Task: estimate the mBEEF result for AuSbO4 [I-4].
Answer: mean atomic volume 16 Å3/atom

Q: What does PBEsol give for CGe2Si5 [I-42m]?
A: The mean atomic volume is 18 Å3/atom.

Task: estimate the r2SCAN+D3(BJ) result for Ag3VS2Se2 [Cmm2].
Answer: mean atomic volume 27 Å3/atom

Task: estimate the PET-OMat-S (machine-learned potential) result for ScGa2AlN4 [P-42m] (-1.6% isotropic strain within the (100) plane).
Answer: mean atomic volume 12 Å3/atom

Q: What does PBEsol give for RbVN2 [I-42d]?
A: The mean atomic volume is 17 Å3/atom.

Q: What does WC give for cadmium metastannate [P21/m] (-1.5% strain applied along the [010] axis)?
A: The mean atomic volume is 15 Å3/atom.

Q: What does LDA give for YGaO2S [P4mm]?
A: The mean atomic volume is 15 Å3/atom.

Task: estimate the r2SCAN+rVV10 result for Ti2NiPd5 [I4/mmm].
Answer: mean atomic volume 14 Å3/atom

Q: What does HISS give for Cd5SSeTe3 [Cm]?
A: The mean atomic volume is 31 Å3/atom.

Q: What does GFN1-xTB (tight binding) give for WSSe [P-3m1] (-2.4% biaxial strain in the (0001) plane) (remark: doubtful: it relaxed to a cell whose proportions differ from the given one's by over 8%)?
A: The mean atomic volume is 17 Å3/atom.

Q: What does MACE-MPA-0 (machine-learned potential) give for Y2Si3Al3 [Pmmm]?
A: The mean atomic volume is 18 Å3/atom.

Task: estimate the r2SCAN+SOC result for SnGeSi [P-3m1].
Answer: mean atomic volume 26 Å3/atom

Task: estimate the HSE06 result for ScLiSSe [R3m].
Answer: mean atomic volume 21 Å3/atom

Task: estimate the HISS result for Pd5Ag3 [Cmmm].
Answer: mean atomic volume 16 Å3/atom

Q: What does PET-OMat-S (machine-learned potential) give for ScAlN2 [P4/mmm] (pressure: 1.5 GPa)?
A: The mean atomic volume is 10 Å3/atom.

Task: estimate the HSE06 result for MgPtIn [F-43m].
Answer: mean atomic volume 21 Å3/atom

Q: What does r2SCAN give for YAlF6 [Fm-3m] (+3% isotropic strain within the (001) plane)?
A: The mean atomic volume is 17 Å3/atom.

Task: estimate the PET-OMat-S (machine-learned potential) result for La2RhPd [Amm2].
Answer: mean atomic volume 25 Å3/atom

Task: estimate the PBEsol result for Ba2SeS2 [C2/m].
Answer: mean atomic volume 30 Å3/atom

Q: What does MACE-MPA-0 (machine-learned potential) give for Sb2Ge2O7 [C2/m] (at 12 GPa)?
A: The mean atomic volume is 12 Å3/atom.

Q: What does PBEsol give for TiZr2MoN4 [P3m1]?
A: The mean atomic volume is 11 Å3/atom.

Q: What does PBEsol give for InGa2AlP3Sb [Cm]?
A: The mean atomic volume is 23 Å3/atom.

Task: estimate the mBEEF result for CaLaRu2Sn2 [P4mm] (+4.5% isotropic strain within the (001) plane).
Answer: mean atomic volume 26 Å3/atom

Task: estimate the HSE06 result for Rb2Na2TiTe4 [C222].
Answer: mean atomic volume 43 Å3/atom